Relaxed structures from a DFT study of interstitial Zn near the interface of amorphous Al2O3 on amorphous InGa3Zn2O8

They can include metastable forms and reference structures, such as a clean host or a free molecule. Learned potentials proposed many of the starting structures, and made any amorphous part.

A periodic cell (Al52Ga30In10O158Zn21, charge +2), relaxed in r2SCAN:
271
Lattice="11 0 0 0 11 0 0 0 25.3497" pbc="T T T"
Ga 8.443 4.08 0.231
O 7.938 9.374 0.237
O 0.327 9.935 0.272
In 2.425 3.829 0.577
Zn 3.61 0.648 0.69
O 5.607 7.158 0.722
Zn 7.692 0.336 0.773
Ga 9.646 9.107 0.935
Ga 5.494 5.2 1.002
Ga 3.542 7.411 0.981
O 3.644 5.49 1.094
O 9.059 5.58 1.135
O 1.616 7.793 1.124
O 5.671 3.178 1.155
In 0.109 6.255 1.291
O 8.877 2.928 1.607
O 3.011 2.224 1.704
O 3.35 10.014 1.652
O 0.322 1.003 1.775
Zn 10.804 2.859 1.769
Zn 1.469 9.775 1.907
O 6.285 0.344 2.134
O 9.014 10.565 2.148
O 0.855 4.418 2.254
O 9.932 7.839 2.333
Ga 5.999 2.079 2.587
O 6 5.465 2.803
Zn 8.402 6.469 2.785
O 3.982 7.792 2.787
O 7.266 8.01 3.012
Ga 10.296 0.364 3.229
Zn 8.586 3.719 3.313
Ga 5.67 7.251 3.361
Ga 3.884 9.791 3.407
Ga 2.84 1.975 3.493
In 7.298 10.019 3.47
O 0.427 9.84 3.607
O 0.965 6.685 3.72
O 7.255 2.42 3.905
O 4.65 2.517 3.866
Zn 4.795 4.554 3.96
Ga 1.293 4.777 4.048
Ga 10.772 8.081 3.974
O 2.878 0.272 4.052
O 10.002 1.91 4.255
O 8.692 5.285 4.313
Zn 2.8 7.106 4.299
O 5.442 9.737 4.373
O 1.759 2.927 4.571
O 3.107 5.202 4.651
O 8.73 10.691 4.885
O 2.983 8.867 5.016
Ga 8.308 1.527 5.196
O 5.224 7.194 5.172
Zn 1.67 10.323 5.158
Ga 5.491 2.413 5.574
O 5.911 4.226 5.633
O 10.079 7.992 5.63
O 0.524 4.714 5.776
Zn 10.67 2.942 5.882
Ga 4.654 8.832 5.969
O 6.661 1.095 6.077
In 7.798 5.009 6.24
Zn 4.801 5.853 6.427
O 8.731 2.873 6.48
In 2.427 3.854 6.542
Zn 10.768 6.32 6.625
O 4.029 2.411 6.715
In 9.143 9.57 6.682
O 0.592 10.29 6.689
O 4.543 10.437 6.966
O 7.105 9.148 7.171
O 0.934 2.478 7.432
O 1.374 7.05 7.449
Ga 6.321 10.791 7.403
O 9.215 5.716 7.494
O 6.326 5.993 7.643
O 3.636 5.077 7.732
Zn 1.48 0.606 7.774
O 4.243 8.034 7.764
Ga 0.882 8.737 7.777
O 8.855 0.251 8.055
Ga 4.433 1.915 8.436
O 10.132 8.84 8.448
In 8.04 2.219 8.472
Ga 3.865 9.781 8.649
O 6.125 1.181 8.672
Zn 2.919 6.705 8.695
In 6.202 7.812 8.769
O 3.139 0.729 8.877
O 2.049 9.497 8.928
Ga 5.473 4.816 8.956
O 7.147 3.998 9.101
Ga 0.374 2.75 9.224
Zn 8.798 5.137 9.276
O 9.649 3.216 9.513
O 5.519 9.721 9.571
O 0.265 0.87 9.68
O 4.512 3.286 9.651
O 1.645 3.96 9.787
Ga 9.596 10.936 9.763
O 4.873 6.297 9.934
Ga 9.529 7.897 9.903
O 7.814 7.272 9.951
O 10.145 6.24 10.325
Zn 1.925 0.051 10.37
O 8.206 0.999 10.538
Zn 6.288 0.253 10.557
O 2.218 6.935 10.641
Ga 3.096 3.341 10.813
O 9.804 9.476 10.956
In 0.819 5.421 11.151
O 3.025 9.832 11.332
O 2.442 1.766 11.524
In 9.123 2.595 11.637
Zn 7.798 6.314 11.73
Ga 4.376 6.397 11.724
O 10.994 3.533 11.947
Ga 2.211 8.331 11.903
O 5.305 1.052 12.033
O 3.507 4.686 12.024
O 8.229 4.479 12.136
O 6.037 6.931 12.369
Zn 3.671 0.195 12.545
O 10.28 1.111 12.809
Ga 1.064 1.579 12.799
Ga 9.841 9.099 12.8
O 8.476 7.849 12.93
O 3.476 7.484 12.993
O 0.629 8.333 12.97
O 0.65 5.638 13.266
Ga 6.17 1.89 13.383
O 1.944 0.085 13.501
Ga 6.712 8.261 13.498
O 8.017 2.133 13.608
O 5.982 3.702 13.644
Al 0.045 4.059 13.66
Al 7.818 4.104 13.818
Zn 4.106 4.169 13.751
O 6.549 10.055 13.751
O 1.264 2.861 14.078
Al 0.723 7.056 14.246
O 9.703 10.04 14.373
Ga 9.433 0.961 14.56
O 9.548 4.047 14.591
O 7.5 5.619 14.778
Al 3.74 7.513 14.819
O 4.211 5.721 15.016
O 5.513 1.383 15.094
O 5.779 7.635 15.071
O 3.346 9.316 15.081
Al 1.983 10.488 15.136
O 2.09 6.798 15.278
O 10.337 7.288 15.273
Al 6.475 10.866 15.285
O 3.299 3.439 15.485
Al 5.886 5.809 15.611
Al 8.789 6.496 15.706
Al 1.456 2.513 15.843
Al 9.952 9.003 15.841
O 8.074 0.372 15.897
O 10.536 1.902 15.9
Al 2.569 5.131 15.874
O 2.303 0.961 16.042
Al 4.809 2.718 16.147
O 0.867 4.282 16.148
O 8.297 8.229 16.073
O 0.649 9.68 16.052
Al 9.859 3.581 16.389
O 5.847 4.145 16.468
O 5.75 9.839 16.501
Al 6.61 8.242 16.697
Al 4.078 9.398 16.705
O 8.144 2.879 16.949
O 9.027 5.2 16.93
O 4.112 7.683 16.994
O 6.728 6.404 17.17
Al 7.366 4.43 17.351
Al 8.056 1.215 17.462
O 4.387 1.97 17.649
O 2.705 5.316 17.622
O 2.937 10.205 17.662
O 1.607 2.53 17.816
Al 1.159 9.631 17.788
Al 2.752 1.036 17.915
Al 2.941 6.998 18.108
O 10.354 3.458 18.224
Al 1.217 4.351 18.177
O 1.486 7.964 18.227
O 10.285 9.101 18.224
O 6.62 0.651 18.341
O 6.945 8.587 18.421
O 9.404 0.782 18.532
O 0.96 0.211 18.615
Al 10.979 1.796 18.558
O 0.174 5.742 18.551
Al 7.349 6.881 18.898
Al 9.543 5.062 18.971
Al 10.852 7.435 18.968
O 7.57 4.806 19.081
Al 5.216 1.605 19.203
O 9.082 6.876 19.158
Al 6.469 10.11 19.318
Al 9.482 10.205 19.403
O 3.503 0.967 19.656
O 4.868 9.382 19.71
O 3.543 6.828 19.752
O 1.882 4.287 20.035
O 6.086 6.528 20.112
O 6.039 2.955 20.151
O 0.494 1.884 20.286
O 7.964 9.968 20.303
Al 1.026 0.149 20.493
Al 6.246 4.755 20.495
Al 4.939 7.833 20.608
O 2.207 9.792 20.603
O 5.784 0.521 20.654
O 9.861 4.687 20.707
Al 3.012 5.474 20.708
O 0.422 7.389 20.687
Al 3.896 10.537 20.679
O 10.489 10.293 20.818
Al 1.38 3.031 21.201
O 4.445 4.631 21.319
Al 6.61 1.883 21.507
Al 1.833 8.223 21.525
Al 0.162 5.762 21.558
O 3.634 8.184 21.854
O 6.123 8.551 21.943
O 8.293 2.362 22.022
O 7.251 4.916 22.041
Al 7.591 9.517 21.978
O 2.788 2.376 22.14
O 2.003 6.148 22.052
Al 8.922 4.215 22.155
O 1.067 0.381 22.302
O 0.548 3.982 22.408
O 4.007 10.891 22.53
Al 4.147 3.411 22.582
Al 10.682 10.171 22.622
O 9.915 6.059 22.792
O 9.133 9.04 22.757
O 7.157 0.093 22.89
O 5.669 2.571 22.914
Al 2.553 0.812 23.032
O 0.911 8.83 23.032
Al 4.551 8.099 23.323
O 5.016 6.404 23.432
Al 8.52 1.304 23.454
Al 6.619 5.775 23.462
Al 9.325 7.466 23.596
Al 5.456 10.86 23.598
Zn 2.962 5.842 23.783
O 10.025 0.474 23.9
O 9.337 3.84 23.951
Al 0.112 4.028 24.075
O 7.631 7.102 24.09
O 3.668 3.981 24.169
O 5.471 9.247 24.355
O 3.044 7.84 24.485
O 2.153 0.644 24.707
Al 5.963 2.592 24.78
O 6.686 4.556 24.832
Al 1.158 8.425 24.767
O 5.1 1.011 24.87
O 7.633 1.86 24.875
O 1.083 5.265 24.919
O 10.389 7.729 25.002
O 0.523 2.676 25.146
Al 6.696 8.218 25.178
Al 0.443 0.803 25.252

A periodic cell (Al52Ga30In10O158Zn21), relaxed in r2SCAN:
271
Lattice="11 0 0 0 11 0 0 0 25.3497" pbc="T T T"
Ga 8.386 3.966 0.21
O 7.952 9.455 0.191
O 0.311 9.954 0.25
In 2.508 3.791 0.573
Zn 3.637 0.565 0.7
O 5.591 7.287 0.699
Zn 7.726 0.472 0.783
O 3.638 5.614 0.762
Ga 9.632 9.133 0.927
Ga 5.488 5.297 0.952
Ga 3.561 7.605 0.98
O 9.089 5.489 1.082
O 1.604 7.805 1.09
O 5.681 3.251 1.184
In 0.13 6.241 1.275
O 8.92 2.831 1.576
O 3.38 9.863 1.581
O 3.064 2.167 1.688
O 0.37 0.979 1.794
Zn 10.846 2.847 1.788
Zn 1.456 9.822 1.914
O 6.283 0.369 2.105
O 9.026 10.6 2.114
O 0.945 4.396 2.196
O 9.915 7.827 2.285
Ga 5.989 2.104 2.579
Zn 8.388 6.434 2.701
O 5.932 5.511 2.76
O 3.967 7.733 2.826
O 7.279 8.009 2.972
Ga 10.286 0.36 3.255
Zn 8.67 3.651 3.301
Ga 5.687 7.275 3.402
Ga 3.88 9.72 3.393
In 7.305 10.031 3.434
Ga 2.845 1.946 3.483
O 0.408 9.812 3.598
O 0.947 6.659 3.663
O 2.834 0.203 3.93
O 7.255 2.432 3.89
O 4.64 2.497 3.874
Ga 10.741 8.047 3.945
Zn 4.805 4.544 3.955
Ga 1.299 4.748 4.023
O 9.991 1.96 4.22
O 8.686 5.273 4.241
Zn 2.759 7.088 4.33
O 5.449 9.696 4.337
O 1.756 2.9 4.549
O 3.102 5.191 4.637
O 8.768 10.708 4.84
O 3 8.845 5.035
Zn 1.669 10.287 5.137
Ga 8.297 1.534 5.188
O 5.279 7.183 5.208
Ga 5.484 2.404 5.582
O 5.908 4.219 5.617
O 10.084 7.972 5.618
O 0.521 4.714 5.745
Zn 10.66 2.946 5.883
O 6.656 1.069 6.049
Ga 4.689 8.819 5.979
In 7.822 5.024 6.183
Zn 4.832 5.824 6.44
O 8.713 2.886 6.472
In 2.428 3.865 6.538
Zn 10.782 6.315 6.617
O 4.011 2.39 6.711
In 9.143 9.56 6.657
O 0.627 10.281 6.699
O 4.569 10.428 6.968
O 7.1 9.12 7.151
O 0.925 2.492 7.422
Ga 6.358 10.787 7.408
O 9.222 5.712 7.482
O 1.374 7.039 7.475
Zn 1.514 0.643 7.712
O 3.654 5.067 7.745
O 6.36 5.951 7.657
O 4.265 8.019 7.762
Ga 0.896 8.739 7.794
O 8.8 0.242 8.039
Ga 4.423 1.898 8.432
In 8.029 2.242 8.468
O 10.137 8.867 8.458
Ga 3.883 9.763 8.645
O 6.121 1.178 8.672
Zn 2.944 6.705 8.681
In 6.223 7.792 8.761
O 3.13 0.699 8.87
Ga 5.493 4.795 8.979
O 2.083 9.415 8.982
Ga 0.374 2.736 9.216
O 7.158 3.991 9.226
Zn 8.803 5.144 9.262
O 9.654 3.221 9.514
O 5.526 9.701 9.589
O 0.251 0.856 9.679
O 4.513 3.26 9.662
Ga 9.579 10.919 9.737
O 1.653 3.942 9.795
O 4.896 6.289 9.934
Ga 9.546 7.886 9.895
O 7.833 7.247 9.961
Zn 1.896 0.005 10.336
O 10.191 6.24 10.31
O 8.204 0.99 10.549
Zn 6.292 0.251 10.552
O 2.319 6.913 10.707
Ga 3.099 3.32 10.818
O 9.795 9.463 10.962
In 0.85 5.412 11.142
O 3.011 9.851 11.371
O 2.44 1.751 11.543
In 9.106 2.609 11.61
Zn 7.741 6.3 11.721
Ga 4.299 6.419 11.691
O 10.989 3.527 11.948
Ga 2.208 8.351 11.934
O 5.308 1.059 12.046
O 3.494 4.675 12.032
O 8.231 4.489 12.173
O 5.984 6.931 12.374
Zn 3.647 0.238 12.54
O 10.262 1.136 12.831
Ga 1.049 1.579 12.799
Ga 9.813 9.077 12.784
O 3.456 7.495 13.041
O 8.447 7.831 12.958
O 0.617 8.328 12.985
O 0.672 5.624 13.271
Ga 6.167 1.894 13.393
O 1.923 0.092 13.535
Ga 6.676 8.254 13.489
O 8.01 2.145 13.643
Al 0.036 4.054 13.647
O 5.976 3.704 13.691
Al 7.82 4.097 13.841
Zn 4.105 4.186 13.75
O 6.535 10.045 13.775
O 1.248 2.86 14.092
Al 0.733 7.043 14.242
O 9.694 10.041 14.351
Ga 9.427 0.973 14.558
O 9.557 4.064 14.612
O 7.494 5.607 14.809
Al 3.729 7.514 14.844
O 4.203 5.721 15.046
O 5.513 1.383 15.113
O 5.777 7.63 15.095
O 3.328 9.312 15.127
Al 1.968 10.488 15.161
O 2.078 6.796 15.309
O 10.335 7.28 15.256
Al 6.468 10.865 15.3
O 3.292 3.439 15.496
Al 5.88 5.807 15.632
Al 8.793 6.492 15.706
Al 9.948 8.997 15.783
O 8.078 0.367 15.9
O 10.534 1.908 15.927
Al 1.452 2.518 15.851
Al 2.566 5.13 15.891
O 2.285 0.962 16.068
O 8.312 8.226 16.097
O 0.622 9.682 16.083
Al 4.807 2.722 16.15
O 0.867 4.285 16.176
Al 9.873 3.596 16.4
O 5.84 4.147 16.502
O 5.745 9.834 16.518
Al 6.614 8.24 16.708
Al 4.072 9.393 16.743
O 9.035 5.213 16.946
O 8.149 2.89 16.95
O 4.116 7.679 17.031
O 6.733 6.403 17.189
Al 7.373 4.439 17.362
Al 8.065 1.223 17.456
O 4.377 1.963 17.647
O 2.713 5.311 17.64
O 2.923 10.209 17.686
O 1.61 2.544 17.837
Al 1.143 9.63 17.824
Al 2.74 1.04 17.929
Al 2.947 6.988 18.141
O 10.354 3.471 18.24
Al 1.224 4.362 18.197
O 6.625 0.653 18.318
O 1.499 7.963 18.254
O 10.32 9.107 18.32
O 6.947 8.584 18.434
O 9.405 0.797 18.538
O 0.958 0.231 18.629
Al 10.979 1.811 18.561
O 0.18 5.754 18.56
Al 7.358 6.882 18.912
Al 9.552 5.073 18.986
Al 10.864 7.439 19.007
O 7.588 4.809 19.093
Al 5.218 1.602 19.188
O 9.089 6.883 19.184
Al 6.465 10.116 19.318
Al 9.488 10.231 19.428
O 3.5 0.98 19.669
O 4.85 9.381 19.68
O 3.548 6.813 19.784
O 6.057 2.944 20.119
O 1.891 4.315 20.067
O 6.081 6.514 20.107
O 0.497 1.912 20.289
O 7.967 9.986 20.298
Al 1.018 0.18 20.511
Al 6.255 4.742 20.5
O 5.798 0.496 20.609
Al 4.95 7.841 20.6
O 2.183 9.813 20.601
O 9.876 4.707 20.717
O 0.455 7.368 20.722
Al 3.883 10.53 20.671
Al 3.027 5.481 20.778
O 10.476 10.349 20.849
Al 1.379 3.051 21.215
O 4.466 4.612 21.347
Al 6.664 1.84 21.457
Al 1.831 8.261 21.548
Al 0.182 5.755 21.605
O 3.639 8.24 21.832
O 6.146 8.558 21.892
O 8.321 2.393 21.967
Al 7.599 9.545 21.978
O 7.244 4.938 22.05
O 2.041 6.14 22.136
O 2.768 2.421 22.183
Al 8.924 4.241 22.159
O 1.07 0.422 22.315
O 0.541 3.995 22.414
O 4.009 10.931 22.503
Al 4.206 3.354 22.574
Al 10.662 10.223 22.648
O 7.182 0.15 22.845
O 5.696 2.462 22.822
O 9.892 6.055 22.805
O 9.136 9.059 22.753
O 0.896 8.873 23.024
Al 2.559 0.831 23.054
Al 4.533 8.163 23.317
O 4.969 6.443 23.42
Al 8.515 1.422 23.468
Al 6.594 5.828 23.455
Al 9.314 7.483 23.596
Al 5.478 10.956 23.562
O 10.002 0.532 23.906
O 9.351 3.778 23.929
Zn 2.967 5.945 23.951
Al 0.122 4.002 24.088
O 7.605 7.164 24.065
O 4.029 3.646 24.309
O 5.5 9.32 24.28
O 3.042 7.994 24.462
O 2.161 0.608 24.718
O 7.546 1.991 24.844
Al 5.735 2.704 24.762
O 6.668 4.636 24.82
Al 1.145 8.475 24.764
O 5.084 1.019 24.878
O 1.165 5.226 24.867
O 10.392 7.736 24.98
O 0.567 2.662 25.143
Al 6.701 8.313 25.155
Al 0.455 0.808 25.269

A periodic cell (Al52Ga30In10O158Zn21, charge +1, net moment 1 μB), relaxed in r2SCAN:
271
Lattice="11 0 0 0 11 0 0 0 25.3497" pbc="T T T"
Ga 8.443 4.086 0.226
O 7.939 9.382 0.213
O 0.329 9.937 0.259
In 2.425 3.818 0.587
Zn 3.622 0.632 0.692
O 5.591 7.162 0.694
Zn 7.699 0.347 0.774
Ga 9.643 9.11 0.931
Ga 5.487 5.203 0.994
Ga 3.537 7.422 0.987
O 5.664 3.18 1.144
O 3.636 5.497 1.068
O 9.064 5.589 1.115
O 1.613 7.797 1.119
In 0.115 6.253 1.303
O 8.878 2.927 1.59
O 3.356 9.985 1.631
O 3.021 2.207 1.699
O 0.328 0.989 1.776
Zn 10.802 2.844 1.785
Zn 1.467 9.793 1.908
O 6.279 0.344 2.12
O 9.018 10.57 2.13
O 0.868 4.403 2.24
O 9.929 7.843 2.325
Ga 5.996 2.08 2.581
O 5.994 5.467 2.79
Zn 8.398 6.47 2.77
O 3.983 7.779 2.792
O 7.257 8.017 2.967
Ga 10.287 0.356 3.242
Zn 8.611 3.706 3.315
Ga 5.676 7.249 3.369
Ga 3.887 9.774 3.397
Ga 2.842 1.966 3.492
In 7.3 10.023 3.465
O 0.428 9.834 3.606
O 0.961 6.675 3.689
O 7.257 2.424 3.89
O 4.649 2.512 3.863
O 2.875 0.254 4.026
Zn 4.798 4.55 3.961
Ga 1.296 4.765 4.041
Ga 10.771 8.073 3.97
O 9.997 1.94 4.227
O 8.695 5.292 4.294
Zn 2.79 7.099 4.3
O 5.445 9.727 4.364
O 1.758 2.92 4.566
O 3.106 5.202 4.644
O 8.76 10.701 4.86
O 2.991 8.856 5.017
Ga 8.308 1.534 5.187
O 5.251 7.188 5.178
Zn 1.677 10.311 5.156
Ga 5.487 2.409 5.575
O 5.913 4.22 5.627
O 10.091 7.987 5.632
O 0.524 4.719 5.765
Zn 10.668 2.946 5.879
Ga 4.667 8.826 5.968
O 6.661 1.081 6.054
In 7.81 5.017 6.225
Zn 4.819 5.843 6.428
O 8.725 2.88 6.473
In 2.428 3.861 6.545
Zn 10.778 6.319 6.63
O 4.021 2.4 6.712
In 9.154 9.573 6.676
O 0.615 10.284 6.701
O 4.555 10.432 6.967
O 7.112 9.139 7.163
O 0.928 2.488 7.429
Ga 6.339 10.79 7.395
O 9.223 5.714 7.497
O 1.378 7.042 7.473
O 6.346 5.978 7.645
Zn 1.495 0.63 7.746
O 3.654 5.071 7.737
O 4.259 8.026 7.755
Ga 0.893 8.737 7.794
O 8.841 0.252 8.049
Ga 4.43 1.904 8.432
In 8.037 2.23 8.47
O 10.139 8.856 8.462
Ga 3.877 9.77 8.646
O 6.126 1.176 8.667
Zn 2.941 6.706 8.69
In 6.218 7.804 8.763
O 3.135 0.713 8.872
Ga 5.481 4.806 8.96
O 2.073 9.447 8.965
Ga 0.374 2.746 9.223
O 7.152 3.997 9.154
Zn 8.804 5.144 9.278
O 9.651 3.22 9.519
O 5.521 9.706 9.585
O 0.261 0.865 9.684
O 4.514 3.271 9.654
O 1.651 3.954 9.791
Ga 9.591 10.928 9.755
O 4.886 6.294 9.928
Ga 9.541 7.892 9.906
O 7.829 7.252 9.955
O 10.181 6.243 10.32
Zn 1.914 0.026 10.353
O 8.204 0.995 10.543
Zn 6.291 0.25 10.553
O 2.293 6.921 10.688
Ga 3.101 3.33 10.813
O 9.795 9.471 10.967
In 0.845 5.418 11.152
O 3.02 9.844 11.358
O 2.442 1.76 11.532
In 9.114 2.602 11.626
Zn 7.758 6.307 11.728
Ga 4.32 6.416 11.698
Ga 2.209 8.348 11.929
O 5.308 1.059 12.036
O 10.994 3.528 11.95
O 3.496 4.681 12.027
O 8.229 4.486 12.153
O 5.999 6.938 12.364
Zn 3.658 0.225 12.542
O 10.269 1.122 12.822
Ga 1.053 1.585 12.795
Ga 9.822 9.089 12.801
O 8.455 7.839 12.946
O 3.462 7.492 13.025
O 0.62 8.332 12.982
O 0.66 5.633 13.273
Ga 6.168 1.895 13.385
O 1.932 0.095 13.514
Ga 6.686 8.259 13.489
O 8.013 2.141 13.625
O 5.978 3.706 13.665
Al 0.04 4.059 13.655
Zn 4.106 4.182 13.748
Al 7.818 4.101 13.828
O 6.54 10.053 13.759
O 1.255 2.862 14.086
Al 0.726 7.053 14.25
O 9.695 10.039 14.372
Ga 9.43 0.965 14.561
O 9.551 4.056 14.602
O 7.495 5.614 14.791
Al 3.734 7.516 14.836
O 4.205 5.722 15.032
O 5.511 1.385 15.101
O 5.776 7.634 15.081
O 3.338 9.32 15.1
Al 1.977 10.493 15.142
O 2.083 6.799 15.299
O 10.337 7.286 15.274
Al 6.471 10.868 15.288
O 3.294 3.441 15.49
Al 5.881 5.809 15.619
Al 8.789 6.496 15.704
Al 1.454 2.516 15.847
Al 9.949 9.002 15.83
O 8.072 0.373 15.9
O 10.534 1.905 15.913
Al 2.568 5.132 15.883
O 2.298 0.963 16.053
Al 4.806 2.721 16.148
O 8.301 8.226 16.085
O 0.641 9.685 16.06
O 0.868 4.284 16.164
Al 9.861 3.587 16.393
O 5.842 4.147 16.481
O 5.748 9.84 16.507
Al 6.61 8.243 16.7
Al 4.076 9.402 16.718
O 8.143 2.884 16.95
O 9.027 5.206 16.936
O 4.11 7.686 17.004
O 6.725 6.404 17.178
Al 7.366 4.435 17.354
Al 8.055 1.22 17.461
O 2.708 5.317 17.633
O 4.383 1.971 17.651
O 2.932 10.208 17.674
O 1.606 2.534 17.825
Al 1.154 9.633 17.796
Al 2.749 1.039 17.92
Al 2.94 7.001 18.117
O 10.352 3.463 18.23
Al 1.215 4.356 18.181
O 1.483 7.965 18.23
O 10.289 9.105 18.242
O 6.619 0.654 18.338
O 6.943 8.588 18.426
O 9.403 0.79 18.532
O 0.956 0.217 18.618
Al 10.978 1.802 18.559
O 0.172 5.747 18.553
Al 7.347 6.883 18.901
Al 9.542 5.066 18.974
Al 10.849 7.439 18.974
O 7.573 4.806 19.084
Al 5.215 1.605 19.203
O 9.079 6.879 19.165
Al 6.468 10.114 19.322
Al 9.486 10.216 19.406
O 3.5 0.968 19.66
O 4.863 9.384 19.703
O 3.538 6.837 19.762
O 1.879 4.295 20.04
O 6.04 2.954 20.147
O 6.078 6.523 20.105
O 0.492 1.891 20.287
O 7.969 9.981 20.297
Al 1.025 0.155 20.496
Al 6.243 4.753 20.493
O 5.787 0.521 20.647
Al 4.949 7.84 20.615
O 2.199 9.79 20.596
O 9.865 4.687 20.707
Al 3.012 5.48 20.714
O 0.421 7.39 20.691
Al 3.887 10.531 20.677
O 10.487 10.306 20.823
Al 1.379 3.036 21.203
O 4.443 4.627 21.31
Al 6.613 1.881 21.504
Al 1.835 8.224 21.527
Al 0.162 5.764 21.562
O 3.64 8.206 21.854
O 6.145 8.552 21.913
O 8.295 2.366 22.013
O 7.248 4.92 22.036
Al 7.601 9.521 21.97
O 2.787 2.38 22.135
O 2.005 6.158 22.056
Al 8.921 4.225 22.156
O 1.074 0.386 22.3
O 0.553 3.99 22.411
O 4.006 10.898 22.519
Al 4.148 3.413 22.58
Al 10.685 10.177 22.626
O 9.903 6.062 22.784
O 9.139 9.041 22.751
O 7.158 0.099 22.876
O 5.669 2.573 22.904
Al 2.558 0.818 23.034
O 0.914 8.835 23.029
Al 4.521 8.087 23.343
Al 8.523 1.312 23.448
O 5.006 6.399 23.408
Al 6.612 5.779 23.457
Al 9.32 7.469 23.596
Al 5.458 10.859 23.584
Zn 2.937 5.828 23.808
O 10.026 0.478 23.89
O 9.339 3.836 23.943
Al 0.113 4.02 24.079
O 7.624 7.106 24.082
O 3.667 3.972 24.167
O 5.468 9.245 24.333
O 3.033 7.838 24.48
O 2.159 0.643 24.706
Al 5.959 2.593 24.774
O 6.683 4.558 24.821
Al 1.151 8.427 24.768
O 5.096 1.01 24.853
O 7.628 1.862 24.863
O 1.087 5.262 24.911
O 10.388 7.731 24.993
O 0.524 2.669 25.143
Al 6.694 8.225 25.173
Al 0.449 0.801 25.256
